Computed values

O vacancy in the interfacial region of orthorhombic Hf0.5Zr0.5O2(100) on amorphous Al2O3, 5.1 Å into the amorphous Al2O3 from interface 1, total charge +1, reaction: H in the O vacancy → the vacancy + H on a nearby anion by HSE06 + transition-state theory with a kT/h prefactor (remark: one path at one site in one model; an end point may not be fully relaxed; not checked against measurements) => log10 of the forward rate constant (s⁻¹) from the ZPE-corrected barrier at 125 °C -24.5, log10 of the forward rate constant (s⁻¹) from the ZPE-corrected barrier at 400 °C -9.0, decadic logarithm of the ZPVE-corrected rate constant of the reverse reaction in s⁻¹ at 125 °C 11.0, decadic logarithm of the ZPVE-corrected rate constant of the reverse reaction in s⁻¹ at 400 °C 12.0
near-interface oxygen vacancy in a-Al2O3/a-InGa3Zn2O8, 2.3 Å into the amorphous InGa3Zn2O8 from interface 2, total charge 0, reaction: the O vacancy + H2 → 2 H on its cations by RPBE + transition-state theory with a kT/h prefactor (remark: one path at one site in one model; only one step of a longer route, starting from an intermediate; not checked against measurements) => log10 of the forward rate constant (s⁻¹) from the ZPE-corrected barrier at 125 °C 6.6, log10 of the forward rate constant (s⁻¹) from the ZPE-corrected barrier at 400 °C 9.4, decadic logarithm of the ZPVE-corrected rate constant of the reverse reaction in s⁻¹ at 125 °C -2.2, decadic logarithm of the ZPVE-corrected rate constant of the reverse reaction in s⁻¹ at 400 °C 4.2
threefold-coordinated Ga with a dangling bond, bonded to two As and one O, near the interface of Al2O3 on the cation-terminated In0.5Ga0.5As(001) surface, 0.5 Å into the In0.5Ga0.5As from interface 1, the upper cation-terminated (001) face of In0.5Ga0.5As against Al2O3, total charge 0, reaction: among the atoms of Ga• + NH3, a step that breaks N-H and forms Ga-H and Al-O by r2SCAN+rVV10 + transition-state theory with a kT/h prefactor (remark: one path at one site in one model; a more direct path may be much lower; not checked against measurements) => log10 of the forward rate constant (s⁻¹) from the ZPE-corrected barrier at 125 °C -4.5, log10 of the forward rate constant (s⁻¹) from the ZPE-corrected barrier at 400 °C 2.8
undercoordinated Si atom with three C neighbours near the interface of 4H-SiC/SiO2 on the polar faces of the 4H-SiC, 0.8 Å into the 4H-SiC from interface 1, the Si face, (0001), of 4H-SiC against SiO2, total charge 0, reaction: among the atoms of Si-H + H2S, a step that breaks Si-H and S-H and forms Si-H, Si-S and O-H by r2SCAN+rVV10 + transition-state theory with a kT/h prefactor (remark: one path at one site in one model; a more direct path may be much lower; not checked against measurements) => log10 of the forward rate constant (s⁻¹) from the ZPE-corrected barrier at 125 °C -3.9, log10 of the forward rate constant (s⁻¹) from the ZPE-corrected barrier at 400 °C 3.2, decadic logarithm of the ZPVE-corrected rate constant of the reverse reaction in s⁻¹ at 125 °C 8.7, decadic logarithm of the ZPVE-corrected rate constant of the reverse reaction in s⁻¹ at 400 °C 10.7
O vacancy in the interfacial region of orthorhombic HfO2(100) on amorphous SiO2, 1.8 Å into the orthorhombic HfO2 from interface 1, total charge 0, reaction: the O vacancy + H2 → 2 H on its cations by HSE06 + transition-state theory with a kT/h prefactor (remark: one path at one site in one model; an end point may not be fully relaxed; more than one step, with one saddle converged; not checked against measurements) => log10 of the forward rate constant (s⁻¹) from the ZPE-corrected barrier at 125 °C 6.8, log10 of the forward rate constant (s⁻¹) from the ZPE-corrected barrier at 400 °C 9.5
Si DB with three O nearest neighbours near the Si(001)/SiO2 interface (model #2), 2.6 Å into the amorphous SiO2 from interface 1, total charge 0, reaction: Si-F + H2O → Si-OH + HF by r2SCAN+rVV10 + transition-state theory with a kT/h prefactor (remark: one path at one site in one model; not checked against measurements) => log10 of the forward rate constant (s⁻¹) from the ZPE-corrected barrier at 125 °C -4.7, log10 of the forward rate constant (s⁻¹) from the ZPE-corrected barrier at 400 °C 2.7, decadic logarithm of the ZPVE-corrected rate constant of the reverse reaction in s⁻¹ at 125 °C 4.0, decadic logarithm of the ZPVE-corrected rate constant of the reverse reaction in s⁻¹ at 400 °C 7.8
Si_2O≡Si dangling bond near the Si(001)/HfO2 interface, 0.4 Å into the Si from interface 1, the upper (001) face of Si against HfO2, total charge 0, reaction: Si-H + HF → Si-F + H2 by r2SCAN + transition-state theory with a kT/h prefactor (remark: one path at one site in one model; not checked against measurements) => log10 of the forward rate constant (s⁻¹) from the ZPE-corrected barrier at 125 °C 5.9, log10 of the forward rate constant (s⁻¹) from the ZPE-corrected barrier at 400 °C 9.0, decadic logarithm of the ZPVE-corrected rate constant of the reverse reaction in s⁻¹ at 125 °C -8.4, decadic logarithm of the ZPVE-corrected rate constant of the reverse reaction in s⁻¹ at 400 °C 0.5
near-interfacial O vacancy in the Al2O3/GaAs(001) heterostructure (As-terminated substrate), 5.9 Å into the amorphous Al2O3 from interface 1, the upper As-terminated (001) face of GaAs against Al2O3, total charge +1, reaction: H in the O vacancy → the vacancy + H on a nearby anion by r2SCAN + transition-state theory with a kT/h prefactor (remark: one path at one site in one model; may include a change elsewhere in the stack; not checked against measurements) => log10 of the forward rate constant (s⁻¹) from the ZPE-corrected barrier at 125 °C -20.2, log10 of the forward rate constant (s⁻¹) from the ZPE-corrected barrier at 400 °C -6.5
near-interface oxygen vacancy in a-La2O3/a-SiO2, 1.2 Å into the amorphous SiO2 from interface 1, total charge 0, reaction: Si-Si + H2O → Si-OH + H-Si by RPBE + transition-state theory with a kT/h prefactor (remark: one path at one site in one model; a route with other bond changes is lower; the reactants have a lower arrangement; not checked against measurements) => log10 of the forward rate constant (s⁻¹) from the ZPE-corrected barrier at 125 °C -6.5, log10 of the forward rate constant (s⁻¹) from the ZPE-corrected barrier at 400 °C 1.7
silicon dangling bond backed by one germanium, one oxygen and one silicon atom near the interface of HfO2/SiO2 on Si0.5Ge0.5(001) strained to the silicon lattice, 0.4 Å into the Si0.5Ge0.5 from interface 4, the lower (001) face of Si0.5Ge0.5 against SiO2, total charge 0, reaction: Si-H + H′2 → Si-H′ + HH′ by RPBE + transition-state theory with a kT/h prefactor (remark: one path at one site in one model; the same calculation in HSE06 missed its lab check) => log10 of the forward rate constant (s⁻¹) from the ZPE-corrected barrier at 125 °C -15.7, log10 of the forward rate constant (s⁻¹) from the ZPE-corrected barrier at 400 °C -3.8
near-interface oxygen vacancy in a-Al2O3/a-SiO2, 1.2 Å into the amorphous Al2O3 from interface 2, total charge +1, reaction: H in the O vacancy → the vacancy + H on a nearby anion by r2SCAN + transition-state theory with a kT/h prefactor (remark: one path at one site in one model; may include a change elsewhere in the stack; more than one step, with one saddle converged; not checked against measurements) => log10 of the forward rate constant (s⁻¹) from the ZPE-corrected barrier at 125 °C -19.4, log10 of the forward rate constant (s⁻¹) from the ZPE-corrected barrier at 400 °C -6.0, decadic logarithm of the ZPVE-corrected rate constant of the reverse reaction in s⁻¹ at 125 °C -0.3, decadic logarithm of the ZPVE-corrected rate constant of the reverse reaction in s⁻¹ at 400 °C 5.3
near-interface Si dangling bond backed by three N, Si3N4 on the polar faces of Al0.25Ga0.75N, 5.1 Å into the amorphous Si3N4 from interface 2, the N face, (000-1), of Al0.25Ga0.75N against Si3N4, total charge 0, reaction: among the atoms of Si-H + NH3, a step that breaks Si-H, Si-H and N-H and forms Si-H, Si-H and H-N by HISS + transition-state theory with a kT/h prefactor (remark: one path at one site in one model; a more direct path may be much lower; not checked against measurements) => log10 of the forward rate constant (s⁻¹) from the ZPE-corrected barrier at 125 °C -8.9, log10 of the forward rate constant (s⁻¹) from the ZPE-corrected barrier at 400 °C 0.3, decadic logarithm of the ZPVE-corrected rate constant of the reverse reaction in s⁻¹ at 125 °C -8.9, decadic logarithm of the ZPVE-corrected rate constant of the reverse reaction in s⁻¹ at 400 °C 0.3